Calculated properties

| Formula | Space group | Theory | Remark | Result |
|---|---|---|---|---|
| NbVS5 | P21/m | rVV10 | - | volume 22 Å³/atom |
| ordered Zr0.5Ti0.5SnC2 | P3m1 | PET-OMat-S (machine-learned potential) | - | volume 16 Å³/atom |
| Lu2AsPO8 | I-4m2 | LDA | - | volume 12 Å³/atom |
| Li2ThBr6 | P-31m | DD-RSH-CAM | - | calculated E_gap 6.6 eV |
| Ga5AlPBi5 | P3m1 | PBEsol | without LO-TO splitting | highest optical phonon frequency at Γ 317 cm-1 |
| Zr3Pb | P6_3/mmc | PET-OMAD-S (machine-learned potential) | without LO-TO splitting | highest optical phonon frequency at Γ 193 cm-1 |
| ReSn2S2Se4 | P3m1 | rVV10 | - | volume 24 Å³/atom |
| K4SeS3 | P3m1 | PBEsol | - | calculated E_gap 1.3 eV |
| ordered In0.8Ga0.2P0.8Sb0.2 | Imm2 | PBEsol | without LO-TO splitting | highest optical phonon frequency at Γ 325 cm-1 |
| NaAgPo | P4/nmm | r2SCAN | - | density ρ 6.856 g/cc; mean distance to the closest neighbouring atom 3.103 angstrom; lattice parameter a 4.649 angstrom; c 7.618 angstrom; mean bond length between the Na site and its 9 nearest neighbours 3.334 angstrom |
| SnReS2Se2 | P-6m2 | r2SCAN+rVV10 | without LO-TO splitting | highest optical phonon frequency at Γ 358 cm-1 |
| Al2SiSe | I-42d | r2SCAN | - | single-crystal elastic constant C13 48.01 GPa; single-crystal elastic constant C33 103.2 GPa; single-crystal elastic constant C44 45.75 GPa; VRH Poisson's ratio 0.268; v_L (polycrystal) 6.319 km/s; transverse sound velocity v_t of the polycrystalline aggregate 3.560 km/s |